{"compound": "Cs3RhF6", "space_group": "R-3", "method": "r²SCAN", "remark": "doubtful", "electron effective mass m* [m_0]": 2.22}